hydroxylated α-cristobalite SiO$_{2}$(101) (single silanols, 4.9 OH/nm²), C atom (in C4FeO4; bonded to O and Fe; one of 4 alike) of the adsorbed product of the step Fe(CO)5 → Fe(CO)4* + CO, adsorption density 0.61 nm⁻² / r2SCAN+rVV10 (remark: the product may have lower forms) / bond distance R(C–O) 1.16 angstrom / bond distance R(C–Fe) 1.74 angstrom / vertical offset Δz from the highest non-H atom of the pre-adsorption surface 1.1 angstrom